DFT results

PBEsol on HSE06 geometries gives a chlorine substitutional in c-silicon (charge +2, spin 1/2, about C2v symmetry, nucleus: Si with 4 Si at 2.35 to 2.36 Å, 5.68 Å from the atom with the most spin, mean of 2 alike) (remark: another electronic state than HSE06's) a net spin on the atom (in its Voronoi cell) of 0.004 electrons.